DFT results

At the PBEsol on rescaled r²SCAN geometries level, decohesion at a (111) layer of boron atoms substituting for silicon in CoSi$_2$ (cobalt disilicide) (#225) (fluorite prototype, 2.05 B/nm² or 1 per 4 primitive cells in the plane, uncharged cell, cleavage between planes with d = 1.53 Å, Si outermost on both fracture surfaces) (remark: not checked against measurements) shows a change in relaxed ideal work of fracture per B atom (energy at the new surface minus that in the bulk, negative if embrittling) of -0.49 eV, a relative shift of the relaxed separation work from the pure-crystal value of -4.7 % and a Griffith work of fracture after relaxation (both fracture surfaces together) of 3.26 J/m^2.